Simulation summary

WSi<sub>2</sub> [I4/mmm], substitutional Sn on the W site, rich limits from the elemental reference phases or the onset of spontaneous vacancy formation, neglecting secondary compound phases by RPBE on r2SCAN geometries (remark: not checked against measurements; may not be converged with the cell's size) → solution energy (W-rich, Sn from bulk Sn) 5.86 eV, solution energy (Si-rich, Sn from bulk Sn) 4.95 eV
non-crystalline SiO<sub>2</sub> with 4.1 surface OH groups per square nanometer, reaction [C2H3O2]* + MoCl5 → Cl* + [C2H3O2]MoCl4 at a full inhibitor layer of acetic acid (bound by AcOH + OH* → C2H3O2* + H2O; 3.4 per nm²), simulation cell cross-section 1.45 nm² by rev-vdW-DF2//r2SCAN+rVV10 (remark: not checked against measurements; one patch of a glass that a learned potential made; the slab has a lower form) → reaction energy (from the separated reactants to the adsorbed products) -0.82 eV, reaction energy (from the separated reactants to the separated products) -0.07 eV
porous organosilicate glass (SiCOH) with two methyl groups to three Si by DD-PBE0 on r2SCAN+rVV10 cells (remark: the glass is a bond-switching model) → computed gap with tail states 10.24 eV
H transfer to the surface (SiH<sub>3</sub>CH<sub>3</sub>* → SiH<sub>2</sub>CH<sub>3</sub>* + H*) on the Si-terminated (112) slab of tetragonal MoSi<sub>2</sub> with a preadsorbed F layer of 14.5 atoms nm⁻², cell cross-section 1.24 nm^2 by optB88-vdW//rev-vdW-DF2 (remark: not checked against measurements; the surface itself rearranges; the layer has a lower arrangement that the search missed; may include a further rebuilding of the surface) → reaction energy (each species adsorbed separately) -0.07 eV
Si0.5Ge0.5(100)-(2×1), with one F on each dimer atom, etch step (*Ge)SiF3 + *Ge-F → *Ge + *Ge + SiF4(g) (SiF4 leaving, with a neighbour's F; once the site has reacted with 2 F2), at a site where one Si atom starts bonded to F at 1.56, F at 1.59, F at 1.59, Ge at 2.36 Å, 1.22 nm² cell by rev-vdW-DF2//r2SCAN+rVV10 (remark: r2SCAN+rVV10 missed its lab check on desorption; one random arrangement of the alloy) → reaction energy (to the separated products) -0.65 eV, desorption energy of the gaseous product 0.36 eV
CoAl [Pm-3m], (111) cleavage, cleaved between atomic layers 0.81 Å apart, one surface Al-terminated and the other Co-terminated by PBEsol on rescaled r2SCAN geometries (remark: not checked against measurements; may be of another magnetic state) → relaxed work of separation (both faces together, in the 1×1 cell) 5.98 J/m², rigid work of separation (both faces together, unrelaxed) 6.16 J/m², peak traction (in rigid separation, estimated at r2SCAN's peak opening) 36.4 GPa
formation of SiHCl(SiH<sub>3</sub>)<sub>2</sub> and SiH<sub>4</sub> from HCl and SiH(SiH<sub>3</sub>)<sub>3</sub> in aqueous solution, in pure water, 1 M undissociated molecules, continuum solvation only by LC-ωPBE-D3(BJ)/SMD//B3LYP-D4 (remark: checked against only a few measurements) → Gibbs energy of reaction at 25 °C -63.6 kJ/mol
o-HfO<sub>2</sub> [Pca2<sub>1</sub>], missing Hf atom, charge -1, spin 1/2, about C1 symmetry, nucleus: Hf with 7 O at 2.08 to 2.29 Å, 2.97 Å from the atom with the most spin by DD-PBE0 on HSE06 geometries (remark: the state is in doubt; the electron may be partly the host's own) → net spin on the atom (in its Voronoi cell) 0.008 electrons
clean (001) surface of silicon with 2×1 periodicity, reaction P (adatom) + Si (top layer) → P (top layer) + Si (adatom) (an adatom's exchange into the top layer), periodic surface cell, 2.36 nm² by transition-state theory on r2SCAN+rVV10 (remark: not checked against measurements; a bare dimer is flat rather than buckled in some state; a lower path may exist; a structure isn't fully relaxed; its electronic state is in doubt; the path was followed in a higher electronic state) → log10 of the rate constant of crossing the barrier in s⁻¹ (400 °C) 1.0, log10 of the rate constant of crossing the barrier in s⁻¹ (600 °C) 3.7, log10 of the rate constant of crossing the barrier in s⁻¹ (800 °C) 5.4, log10 of the rate constant of crossing the barrier in s⁻¹ (1000 °C) 6.6
(Zn, Sn)-codoped w-GaN with Zn on 8.33% and Sn on 8.33% of cation sites, zero external stress, random alloy modelled by one Ga<sub>40</sub>Zn<sub>4</sub>Sn<sub>4</sub>N<sub>48</sub> SQS by r2SCAN+rVV10 → mean Bader charge of Ga 1.66 e, mean Bader charge of Zn 1.12 e, mean Bader charge of Sn 2.04 e, mean Bader charge of N -1.65 e
gas-phase reaction Ag(hfac)(PH3) → Ag(hfac) + PH3, hfac: hexafluoroacetylacetonato by a collision-limit estimate on ωB97M(2)//PBE0-D3(BJ) (remark: not checked against measurements) → log10 of an upper bound on the high-pressure rate constant in s⁻¹ (200 °C) 3.0, log10 of an upper bound on the high-pressure rate constant in s⁻¹ (300 °C) 5.4, log10 of an upper bound on the high-pressure rate constant in s⁻¹ (400 °C) 7.0
amorphous In-Ga-Zn oxide (In:Ga:Zn = 2:1:1), In atom (neighbours O at 2.06, 2.16, 2.17 and 2.21 Å; H at 1.78 Å; nearest metal Zn at 3.09 Å; 1.78 Å from the defect) at interstitial H (charge -1; as H on metal; nearest metals In at 1.8 Å, In at 2.3 Å, Zn at 2.4 Å, Zn at 3.0 Å and Zn at 3.1 Å) by LAK on r2SCAN geometries (remark: such values missed their lab check, which had only other elements; a learned potential made the glass; usually not the lowest form at this charge) → quadrupole coupling C_Q of ¹¹⁵In 196 MHz, field-gradient asymmetry η 0.71
amorphous multicomponent oxide with In, Ga and Zn cations in a mole ratio of 3:1:2, O atom (bonded to 3 In and 1 Zn; 3.14 Å from the defect) at an O vacancy (charge +2; the missing O was bonded to 2 In and 1 Ga; nearest metals Ga at 2.4 Å, In at 2.6 Å, Ga at 3.2 Å, In at 3.3 Å and Zn at 3.4 Å) by r2SCAN (remark: not checked against measurements; a learned potential made the glass; without the cell's charged background, about 0.2 eV higher per unit of positive charge; with the core hole its sign may differ) → initial-state O 1s binding-energy shift (relative to its element's mean in the defect-free film) 0.47 eV, initial-state O 1s binding-energy shift (relative to the same atom without the defect) 0.38 eV
Si(CH<sub>3</sub>)<sub>2</sub>(OH)* fragmentation step giving Si(CH<sub>3</sub>)(OH)* + CH<sub>3</sub>* on an Ru(0001) slab by harmonic transition-state theory on optB88-vdW//rev-vdW-DF2 (remark: the same calculation in rev-vdW-DF2 missed its lab check on barriers) → log10 of the forward rate constant in s⁻¹ (200 °C) 9.6, log10 of the forward rate constant in s⁻¹ (300 °C) 10.1, log10 of the forward rate constant in s⁻¹ (400 °C) 10.5, log10 of the backward rate constant in s⁻¹ (300 °C, per site at unit coverages) 7.0
(2×1) phase of H-covered Ge(001), band of the rock of GeH2 bonded to two Ge (one mode per cell) at the reacting site before the step H* + H* → H2(g) (with both atoms from the first of two neighbouring top atoms that aren't dimerised (GeH-H and GeH-H); each site atom also has an outer H), supercell cross-section 2.6 nm² by PBEsol (remark: not checked against measurements; rough, from few k-points) → infrared intensity (per cell, summed over both in-plane directions) 36 km/mol
Al-doped, O-deficient Pca2_1 Hf<sub>0.5</sub>Zr<sub>0.5</sub>O<sub>2</sub> with Al on 6.25% of cation sites and O vacancies on 1.56% (charge-compensating) plus 3.12% (uncompensated) of the O sites, zero external stress, random alloy modelled by one Hf<sub>15</sub>Zr<sub>15</sub>Al<sub>2</sub>O<sub>61</sub> SQS by r2SCAN (remark: not checked against measurements) → computed band gap (counting any defect levels) 1.55 eV
a Ga dangling bond (backed by three N) near the interface of SiO2 on the polar faces of GaN, 0.7 Å into the GaN from interface 1, the Ga face, (0001), of GaN against SiO2, total charge 0, reaction: Ga• + H2O → Ga-OH + H by HISS (remark: one path at one site in one model; the released atom ends up bonded, not free; an end point may not be fully relaxed; may include a change elsewhere in the stack; not checked against measurements) → energy of the initial state relative to the neutral dangling bond alone and H2O in the gas -1.38 eV, energy of the transition state relative to the neutral dangling bond alone and H2O in the gas 0.50 eV
PtGe [Pnma], slip by [010] on (001), between atomic planes 1.07 Å apart, axes b < a < c by r2SCAN (remark: not checked against measurements) → unstable stacking fault energy (relaxed only along the normal) 1362 mJ/m², fraction of the slip at the energy's maximum (relaxed only along the normal) 0.5, greatest restoring stress (relaxed only along the normal) 13.72 GPa
Mo (110), bare, bis(tert-butylimido)bis(dimethylamido)molybdenum adsorbed on a full inhibitor layer of ethanol (bound by EtOH → C2H5O* + ½ H2; 5.9 per nm²), less one molecule per cell,, 1.54 nm² supercell, gas pressure 10 Pa by transition-state theory on optB88-vdW//r2SCAN+rVV10 (remark: not checked against measurements; the reference layer relaxed to a lower form; with estimated vibrations) → log10 of the equilibrium fractional coverage by the intact molecule, ignoring reactions (250 °C) -7.3
amorphous HfAl2O5, reaction Al-O + H2O → Al-OH + H-O of one molecule with one Al-O bond, at one 1.77 Å bond picked as typical, with the attacked Al bonded to 4 O, and the leaving O to 2 Al and 1 Hf at angles of 113° and 142° to the bond by r2SCAN+rVV10 (remark: this method missed its lab check on reaction energies; a learned potential made the glass; other bonds change too; the search is unsure in glasses with a metal; the attacked bond doesn't fully break) → free energy of reaction (each gas at 1 bar, 25 °C) 0.99 eV, free energy of reaction (each gas at 1 bar, 400 °C) 1.64 eV, free energy of reaction (each gas at 1 bar, 900 °C) 2.48 eV
Na interstitial in a-WO<sub>3</sub>, in charge state +1, E<sub>F</sub> = (E<sub>VBM</sub> + E<sub>CBM</sub>)/2, averaged over the most favourable site per cell by r2SCAN (remark: not checked against measurements; a learned potential made the glass) → solution energy (against bulk Na) -4.59 eV, solution energy (against a free Na atom) -5.67 eV
coherently strained Cu on Ru(0001), θ = 1 ML by r2SCAN+rVV10 → work function 4.64 eV, shortest distance from the first layer to substrate Ru 2.60 Å, Bader charge per atom of the first layer 0.00 e, magnitude of the top layer's Hirshfeld spin moment per atom 0.00 μB, top layer's d-band centre relative to the Fermi level -2.41 eV
Y,Nb-codoped polar orthorhombic Hf<sub>0.5</sub>Zr<sub>0.5</sub>O<sub>2</sub> (Pca2₁) with 12.5% Y and 12.5% Nb on the cation sites, zero external stress, random alloy modelled by one Hf<sub>12</sub>Zr<sub>12</sub>Y<sub>4</sub>Nb<sub>4</sub>O<sub>64</sub> SQS by r2SCAN+rVV10 → effective coordination number of Y 6.7, mean bond length of Y 2.257 Å, effective coordination number of Hf 6.7, mean bond length of Hf 2.133 Å, effective coordination number of Zr 6.7, mean bond length of Zr 2.145 Å
Dy-doped rutile TiO<sub>2</sub> with 2 Dy replacing Ti and 1 O vacancy per 12 formula units, most stable configuration found, cell and ions fully relaxed, P1 symmetry, ideal rutile axes (a ≤ b) by PBEsol (remark: not checked against measurements; the rutile cell is partly reconstructed; the rutile cell can't hold a distortion that may lower it; the cell is polar, so this may be a frozen ferroelectric's response; undoped rutile TiO2 comes out much too soft; includes local shifts around the defects) → ionic polarization from formal charges 9.6 μC/cm²